GGA-PBE run on L12 Ni₃Ge (remark: doubtful) finished: density of states within about 0.4 eV of the Fermi level = 0.592 states/eV per atom